Calculations on near-interface oxygen vacancy in a-Al2O3/a-InGa3Zn2O8 (1.1 Å into the amorphous InGa3Zn2O8 from interface 1, total charge +1, reaction: H in the O vacancy → the vacancy + H on a nearby anion) with r2SCAN (remark: one path at one site in one model; not checked against measurements) yield an E_a,fwd of 1.29 eV, an activation energy of the reverse reaction of 0.69 eV and a reaction energy ΔE_r (E_FS − E_IS) of 0.60 eV.

With r2SCAN, we obtain for a Si dangling bond with three Si back-bonds near the SiO2/Si0.75Ge0.25(001) interface, the Si0.75Ge0.25 strained to Si (0.8 Å into the Si0.75Ge0.25 from interface 2, total charge 0, reaction: Si• + H2O → Si-OH + H) (remark: one path at one site in one model; the bonds that change differ from those named; the released atom ends up bonded, not free; the reactants have a lower arrangement; not checked against measurements) an E_a,fwd of 0.87 eV and a reaction energy ΔE_r (E_FS − E_IS) of -0.08 eV.

With LC-ωPBE, we obtain for a first-layer C_Si antisite with one dangling bond and three C nearest neighbors close to the SiO2 interface on the polar surfaces of 4H-SiC (model 4) (0.9 Å into the 4H-SiC from interface 1, the Si face, (0001), of 4H-SiC against SiO2, total charge 0, reaction: C• + HF → C-F + H) (remark: one path at one site in one model; not checked against measurements) an E_a,fwd of 2.82 eV, an activation energy of the reverse reaction of 1.25 eV and a reaction energy ΔE_r (E_FS − E_IS) of 1.57 eV.

Calculations on a Si dangling bond (three O back bonds) near the SiO2/Si(001) interface (model 2) (2.6 Å into the amorphous SiO2 from interface 1, total charge 0, reaction: Si-H + HF → Si-F + H2) with r2SCAN (remark: one path at one site in one model; not checked against measurements) yield an E_a,fwd of 1.52 eV, an activation energy of the reverse reaction of 2.78 eV and a reaction energy ΔE_r (E_FS − E_IS) of -1.27 eV.

With r2SCAN, we obtain for near-interface oxygen vacancy in a-HfO2/a-In3GaZn2O8 (0.0 Å into the amorphous HfO2 from interface 2, total charge +1, reaction: H in the O vacancy → the vacancy + H on a nearby anion) (remark: one path at one site in one model; the reactants have a lower arrangement; not checked against measurements) an E_a,fwd of 1.32 eV.

Calculations on near-interface oxygen vacancy in a-Hf0.5Zr0.5O2/a-SiO2 (0.3 Å into the amorphous Hf0.5Zr0.5O2 from interface 1, total charge +1, reaction: H in the O vacancy → the vacancy + H on a nearby anion) with r2SCAN (remark: one path at one site in one model; not checked against measurements) yield an E_a,fwd of 2.17 eV.

Calculations on regular O site near the interface between amorphous InGaZn4O7 and amorphous HfO2 on top of it (3.7 Å into the amorphous HfO2 from interface 1, total charge +1, reaction: O-H → H on another O, sought towards the channel's middle) with HISS (remark: one path at one site in one model; may include a change elsewhere in the stack; not checked against measurements) yield an E_a,fwd of 0.73 eV, an activation energy of the reverse reaction of 0.29 eV and a reaction energy ΔE_r (E_FS − E_IS) of 0.43 eV.

With HISS, we obtain for a V_O defect in the vicinity of the interface between Al2O3 and the As-terminated (001) surface of In0.5Ga0.5As (1.0 Å into the amorphous Al2O3 from interface 1, the upper As-terminated (001) face of In0.5Ga0.5As against Al2O3, total charge 0, reaction: the O vacancy + H2 → 2 H on its cations) (remark: one path at one site in one model; not checked against measurements) an E_a,fwd of 0.70 eV.

With r2SCAN+rVV10, we obtain for an N dangling bond (backed by two Si) near the interface of Si3N4 on Si(001) (4.1 Å into the amorphous Si3N4 from interface 2, total charge 0, reaction: N• + H2 → N-H + H) (remark: one path at one site in one model; the start was held apart, and is no minimum; the H2 is bound to the site; the released atom ends up bonded, not free; a doubtful saddle; no saddle lies above both ends; a carrier stays in the bands, so the reacting atoms have another charge; not checked against measurements) an E_a,fwd of 0.00 eV.

With HISS, we obtain for an N vacancy near the interface of Si3N4 on the polar faces of Al0.25Ga0.75N (1.2 Å into the amorphous Si3N4 from interface 1, the metal face, (0001), of Al0.25Ga0.75N against Si3N4, total charge +2, reaction: H in the N vacancy → the vacancy + H on a nearby anion) (remark: one path at one site in one model; a higher saddle may be missing; more than one step, with one saddle converged; not checked against measurements) an E_a,fwd of 2.63 eV.

Calculations on the Si DB (back-bond neighbors: 1 Ge, 1 O, 1 Si) near the SiO2/strained Si0.5Ge0.5(001) interface (in-plane lattice constant of Si) (0.7 Å into the Si0.5Ge0.5 from interface 2, total charge 0, reaction: Si• + H2 → Si-H + H) with r2SCAN+rVV10 (remark: one path at one site in one model; the released atom ends up bonded, not free; the same calculation in HSE06 missed its lab check) yield an E_a,fwd of 0.40 eV.

With HSE06, we obtain for regular network Zn-O bond near the interface of a-InGaZn4O7 with an a-Al2O3 overlayer (0.2 Å into the amorphous Al2O3 from interface 1, total charge 0, reaction: Zn-O + H2 → Zn-H + H-O) (remark: one path at one site in one model; not checked against measurements) an E_a,fwd of 1.58 eV, an activation energy of the reverse reaction of 0.34 eV and a reaction energy ΔE_r (E_FS − E_IS) of 1.24 eV.